PET-OMat-S (machine-learned potential) predicts that AcLaS4 (Cm) has a formation energy from the elements of -1.85 eV per atom.
SOGGA gives TlNiGaF6 (P312) (remark: doubtful: it includes the strain energy of another functional's geometry) a formation energy from the elements of -2.09 eV per atom.